Compound & Symmetry & System & Theory & Remark & Result \\
\hline
Pt₅NiCu₄ & P4/mmm, tetragonal & - & PET-OMat-S (machine-learned potential) & - & frequency of the lowest Γ-point optical mode (negative values denote imaginary frequencies) 38.76 1/cm \\
CaLaGaSn & Amm2, orthorhombic & - & PET-OMat-S (machine-learned potential) & - & frequency of the lowest Γ-point optical mode (negative values denote imaginary frequencies) 72.83 1/cm \\
Ba₃Ga₂Ge₂ & Immm, orthorhombic & - & HISS & - & frequency of the lowest Γ-point optical mode (negative values denote imaginary frequencies) 53.94 1/cm \\
C₃₀H₃₂N₂O₂ & P1̄, triclinic & pressurized to 3 GPa & rVV10 & doubtful: the cell isn't fully relaxed & frequency of the lowest Γ-point optical mode (negative values denote imaginary frequencies) 65.53 1/cm \\
W₂MoS₄Te₂ & Cm, monoclinic & - & PET-MAD-S 1.6+D3(BJ) (machine-learned potential) & - & frequency of the lowest Γ-point optical mode (negative values denote imaginary frequencies) 84.75 1/cm \\
YTaGe & P4/nmm, tetragonal & - & HISS & - & frequency of the lowest Γ-point optical mode (negative values denote imaginary frequencies) 118.4 1/cm \\
NbWMo₂ & Fm3̄m, cubic & - & DFT-PBEsol & - & frequency of the lowest Γ-point optical mode (negative values denote imaginary frequencies) 188.4 1/cm \\
Ta₇Ni & Im3̄m, cubic & - & PET-OMat-S (machine-learned potential) & - & frequency of the lowest Γ-point optical mode (negative values denote imaginary frequencies) 65.74 1/cm \\
RbGdTe₂ & R3̄m, rhombohedral & - & DFT-PBEsol & - & frequency of the lowest Γ-point optical mode (negative values denote imaginary frequencies) 63.96 1/cm \\
MnFe₅ & Amm2, orthorhombic & - & PET-OMat-S (machine-learned potential) & - & frequency of the lowest Γ-point optical mode (negative values denote imaginary frequencies) 151.2 1/cm \\
MoCu₃S₄ & P4̄3m, cubic & - & PET-OMat-S (machine-learned potential) & - & frequency of the lowest Γ-point optical mode (negative values denote imaginary frequencies) 90.05 1/cm \\
Ba4PtAu & C2/m & - & PET-OMat-S (machine-learned potential) & - & frequency of the lowest Γ-point optical mode (negative values denote imaginary frequencies) 32.48 1/cm \\
Ag₂Zn₃Al₃ & R32, rhombohedral & - & HSEsol & - & frequency of the lowest Γ-point optical mode (negative values denote imaginary frequencies) 63.03 1/cm \\
Sr₂HfPbO₆ & R3, rhombohedral & - & DFT-PBEsol & - & frequency of the lowest Γ-point optical mode (negative values denote imaginary frequencies) 39.60 1/cm; one-third of the trace of the high-frequency dielectric tensor 4.996; directionally averaged long-wavelength refractive index 2.235; birefringence Δn (ne − no) -0.037 \\
Ag₃TlZrS₄ & P4̄3m, cubic & - & PET-OMAD-S (machine-learned potential) & - & frequency of the lowest Γ-point optical mode (negative values denote imaginary frequencies) 41.21 1/cm \\
IrCu4 & Immm & - & DFT-PBEsol & - & frequency of the lowest Γ-point optical mode (negative values denote imaginary frequencies) 74.33 1/cm \\
Zn₃Sn₂Se₂Te₃ & C2/m, monoclinic & - & DFT-PBEsol & - & frequency of the lowest Γ-point optical mode (negative values denote imaginary frequencies) -78.38 1/cm \\
Zr₃MoC₄ & R3̄m, rhombohedral & - & PET-MAD-S 1.6 (machine-learned potential) & - & frequency of the lowest Γ-point optical mode (negative values denote imaginary frequencies) 96.83 1/cm \\
Pb₅Sn₃ & P4/mmm, tetragonal & - & DFT-PBEsol & - & frequency of the lowest Γ-point optical mode (negative values denote imaginary frequencies) 22.58 1/cm \\
ZnHfF₆ & P3̄1c, trigonal & - & SevenNet-0 (machine-learned potential) & - & frequency of the lowest Γ-point optical mode (negative values denote imaginary frequencies) 65.72 1/cm \\
CaMgGa₂Al & I4̄m2, tetragonal & - & MACE-MPA-0 (machine-learned potential) & - & frequency of the lowest Γ-point optical mode (negative values denote imaginary frequencies) 84.77 1/cm \\
Pt3AgNi4 & P2/m & - & PET-OMat-S (machine-learned potential) & - & frequency of the lowest Γ-point optical mode (negative values denote imaginary frequencies) 61.86 1/cm \\
Sc₃In₃WO₁₂ & R3, rhombohedral & - & CHGNet 0.3.0+D3(BJ) (machine-learned potential) & - & frequency of the lowest Γ-point optical mode (negative values denote imaginary frequencies) 91.28 1/cm \\
Ba4CaO5 & I4/m & - & MACE-MPA-0 (machine-learned potential) & - & frequency of the lowest Γ-point optical mode (negative values denote imaginary frequencies) -152.3 1/cm \\
RuFeIr₄ & Pmmm, orthorhombic & - & SevenNet-0 (machine-learned potential) & - & frequency of the lowest Γ-point optical mode (negative values denote imaginary frequencies) 48.69 1/cm \\
SrNiGa₆ & P4/mmm, tetragonal & - & DFT-HSE06 & - & frequency of the lowest Γ-point optical mode (negative values denote imaginary frequencies) 65.25 1/cm \\
Ti2Co2Al & Immm & - & DFT-PBEsol & - & frequency of the lowest Γ-point optical mode (negative values denote imaginary frequencies) 117.4 1/cm \\
La₆In₂AlGe & F222, orthorhombic & - & DFT-PBEsol & - & frequency of the lowest Γ-point optical mode (negative values denote imaginary frequencies) -50.35 1/cm \\
TiNi₄Cu₅ & P4/mmm, tetragonal & - & PET-OMat-S (machine-learned potential) & - & frequency of the lowest Γ-point optical mode (negative values denote imaginary frequencies) 79.18 1/cm \\
titanium ditelluride & - & atomically thin sheet & DFT-r2SCAN & - & frequency of the lowest Γ-point optical mode (negative values denote imaginary frequencies) 97.66 1/cm \\
ZnY₂Cu₂ & P4/mbm, tetragonal & - & PET-OMat-S (machine-learned potential) & - & frequency of the lowest Γ-point optical mode (negative values denote imaginary frequencies) 46.97 1/cm \\
MgGeIn₂O₅ & P3m1, trigonal & - & rev-vdW-DF2 & - & frequency of the lowest Γ-point optical mode (negative values denote imaginary frequencies) -116.3 1/cm \\